## (0001) surface of β-Si3N4 terminated by NH2 (6.0 nm⁻²) and NH (6.0 nm⁻²), etch step (*N)SnF3 + HF(g) → *NH + SnF4(g) (HF breaking the last Sn-N back bond; once the site has reacted with 2 HF; Sn in place of the reacting Si atom; the site also has a dative bond to *NH; the site also has a dative bond to *NH2), A_cell = 1.50 nm²
rev-vdW-DF2//r2SCAN+rVV10 results
remark: not checked against measurements
binding energy of the reactant to the surface (negative if bound): -0.88 eV

## bare TaC(100), etch step NF3(g) → F (on 1 Ta) + NF2 (on 1 Ta) (NF3 breaking its N-F bond), 1.29 nm² cell
rev-vdW-DF2//r2SCAN+rVV10 results
remark: not checked against measurements
initial-state adsorption energy E_ads (negative values indicate binding): -0.37 eV
ΔE_rxn (separated reactants → product): -4.09 eV

## H-covered 3C-SiC(001)(2×1), reaction SiCl2(g) + H* → SiHCl2* (insertion in a surface bond) at a surface Si atom, in-plane supercell area 1.52 nm²
r2SCAN+rVV10 results
remark: not checked against measurements
binding energy before reaction (negative if bound): -0.45 eV
reaction energy ΔE, separated reactants → product: -1.73 eV

## (110) surface of silicon with one H atop every top-layer Si atom, etch step (*Si)(*SiH)2SiBr + Br(g) → (*SiH)2SiBr2 + *Si• (Br• breaking the Si-Si back bond), 1.25 nm² slab cell
RPBE//r2SCAN+rVV10 results
remark: not checked against measurements; without the halogen atom's spin-orbit coupling
initial-state adsorption energy E_ads (negative values indicate binding): -0.28 eV
ΔE_rxn (separated reactants → product): -0.70 eV

## clean Ge(001)-(2×1), reaction PCl3(g) → PCl2* + Cl* (dissociative adsorption; the two halves go to facing atoms of two dimer rows) at whichever two nearby dimer atoms give the lowest path (bare Ge and bare Ge), in-plane supercell area 2.56 nm²
HSE06-D3(BJ)//r2SCAN+rVV10 results
remark: not checked against measurements
binding energy before reaction (negative if bound): -1.09 eV
reaction energy ΔE, separated reactants → product: -2.11 eV
ΔE_rxn from the separated reactants to the product, at the most favourable site found: -2.18 eV

## hydroxylated monoclinic HfO2(-111), with 2.3 terminal OH and 2.3 bridging OH per nm², reaction OH* + EtOH → OEt* + H2O (surface group's replacement), 1.31 nm² cell
r2SCAN+rVV10 results
remark: not checked against measurements
initial-state adsorption energy ΔE_ads (negative if energetically favourable): -1.52 eV
ΔE_rxn (separated reactants → separated products): -0.06 eV
E_rxn at the preferred site among those considered (non-interacting reactants to non-interacting products): -0.16 eV
ΔE_rxn from separated reactants to products still adsorbed on the surface: -1.23 eV
desorption energy E_des of the gaseous product: 1.17 eV

## α-cristobalite SiO2(101) with 4.9 single silanols per nm², reaction O-Ge(OEt)3* + Se(SiMe3)2 → O-Ge(OEt)2(Se(SiMe3))* + SiMe3(OEt) (ligand swap with a co-reactant; following O-H* + Ge(OEt)4 → O-Ge(OEt)3* + EtOH; the grafted Ge is bonded to one O of the surface), 1.63 nm² cell
HSE06-D3(BJ)//r2SCAN+rVV10 with a ωB97M-V cluster correction results
remark: not checked against measurements
initial-state adsorption energy ΔE_ads (negative if energetically favourable): -0.83 eV
ΔE_rxn (separated reactants → separated products): -0.67 eV
ΔE_rxn from separated reactants to products still adsorbed on the surface: -1.13 eV
desorption energy E_des of the gaseous product: 0.46 eV

## Si0.5Ge0.5(100)-(2×1), with one Cl on each dimer atom, etch step (*Si)2SiCl2 + HCl(g) → (*Si)SiCl3 + *SiH (HCl breaking the Si-Si back bond; once the site has reacted with 1 Cl2), at the Si that starts bonded to Cl at 2.04, Cl at 2.06, Si at 2.33 and Si at 2.33 Å, whose 2.33 Å bond breaks, 1.22 nm² cell
RPBE//r2SCAN+rVV10 results
remark: not checked against measurements; includes the strain of a crowded layer; one random arrangement of the alloy
binding energy of the reactant to the surface (negative if bound): 0.08 eV
ΔE (separated reactants → product): 0.22 eV
reaction energy ΔE at the best site identified (product minus isolated reactants): -0.14 eV

## otherwise hydrogen-terminated diamond(110), reaction SiH2(g) → SiH2* (addition to dangling bonds; the Si atom bridges the two sites) at two bonded surface atoms (bare C and bare C), in-plane supercell area 1.07 nm²
ωB97M-V//r2SCAN+rVV10 results
remark: not checked against measurements; a structure isn't fully relaxed; one of the step's bonds has already formed
binding energy before reaction (negative if bound): -1.97 eV

## clean InN(0001)-2×2 with In adatoms, reaction PH3(g) → PH2* + H* (dissociative adsorption; PH2 goes to the In rest atom and H to the In adatom) at an adatom and the nearest rest atom (bare In and bare In), 1.30 nm² cell
HSE06-D3(BJ)//r2SCAN+rVV10 results
remark: not checked against measurements; its electronic state is in doubt; the surface has already gained unpaired spins
binding energy before reaction (negative if bound): -1.17 eV

## GaAs(110) surface without adsorbates, reaction SiH4(g) → SiH3* + H* (dissociative adsorption; SiH3 goes to the As atom and H to the Ga atom) at two top atoms that face each other across a trough (bare Ga and bare As), in-plane supercell area 1.35 nm²
ωB97M-V//r2SCAN+rVV10 results
remark: not checked against measurements
binding energy before reaction (negative if bound): -0.38 eV
reaction energy ΔE, separated reactants → product: -0.28 eV

## a-Al2O3 with 7.2 OH/nm², reaction O-H* + SiH3(NiPr2) → O-SiH3* + HNiPr2 (first ligand exchange), in-plane supercell area 1.11 nm²
rev-vdW-DF2//r2SCAN+rVV10 results
remark: not checked against measurements; one patch of a glass that a learned potential made
binding energy before reaction (negative if bound): -0.81 eV
ΔE_rxn from the separated reactants to the separated products: -0.72 eV
energy change from the separated reactants to the separated products, at the energetically preferred site found: -0.94 eV
reaction energy to the adsorbed product state, referenced to the separated reactants, before desorption: -1.01 eV
E_des of the gaseous product: 0.29 eV